Simulation summary

r2SCAN+rVV10 gives a t-HfO2 (110) slab in vacuum (P42/nmc, 6 cation layers) (hkl in the 3.6 × 3.6 × 5.2 Å cell setting, 2 H2O/26 Å² adsorbed on each face) (remark: not checked against measurements; it may have no barrier to the lower form; sensitive to the arrangement of H; only metastable; the k-mesh can miss a band edge) an ionization energy averaged over both surfaces of 5.89 eV, an electron affinity χ (two-surface average) of 0.70 eV and a calculated band gap Eg (counting any surface states) of 5.18 eV.
HSE06 on r2SCAN+rVV10 geometries gives a free-standing (001) film of 4 cation layers cut from tetragonal (P42/nmc) ZrO2 (indexed on a 3.6 × 3.6 × 5.2 Å cell, bare) (remark: not checked against measurements; the k-mesh can miss a band edge) an ionization energy averaged over both surfaces of 8.32 eV, an electron affinity χ (two-surface average) of 3.29 eV and a calculated band gap Eg (counting any surface states) of 5.04 eV.
HSE06 on r2SCAN+rVV10 geometries predicts that a free-standing Hf0.5Zr0.5O2 slab (parent phase: polar orthorhombic Pca21, orientation: (110), cation layers: 3) (polar c axis, layer-by-layer Hf/Zr ordering, no adsorbates) (remark: this method missed its lab check; it may have no barrier to the lower form; only metastable; the k-mesh can miss a band edge) has an ionisation energy from the bulk band edge (face with the higher vacuum level) of 6.57 eV and an ionisation potential from the bulk valence band maximum at the lower-vacuum-level face of 6.54 eV.